rSCAN run on SnCdS₂, two-dimensional crystal, fixed SnCdSe₂ cell (remark: doubtful) finished: CBM depth below vacuum = 4.3 eV
PW91 run on FeSi in P6/mmm finished: net magnetization = 0.6 Bohr magnetons per atom [experiment: FeSi (phase not stated): saturation moment per atom 0.1 μB (5 K, disordered alloy, per Fe atom, magnetisation measurements)]
DFT-r2SCAN run on monoclinic LiPbCr₂F₉ in C2/c, monoclinic finished: net magnetization = 0.0 Bohr magnetons per atom
MACE-MPA-0 (machine-learned potential) run on hexagonal Fe₄HgPb in P-6m2, hexagonal finished: formation energy per atom = 0.5 eV per atom